At the MACE-MPA-0 (machine-learned potential) level, ZrMoN<sub>2</sub> in R-3m shows a shear modulus (Hill average) of 69.48 GPa, a Young's modulus (Hill average) of 189.0 GPa, an elastic constant C11 of 322.7 GPa, an elastic constant C12 of 179.5 GPa, an elastic constant C13 of 188.0 GPa and an elastic constant C33 of 272.6 GPa.